Calculated properties

crystal & case & method & minimum nonbonded F(ads)···H(surf) distance [angstrom] \\
\hline
hexafluoroacetylacetone (enol) adsorbed on Si(111), with one CH3 on each top Si atom & coverage 0.87 per nm², intact & r2SCAN+rVV10 & 2.63 \\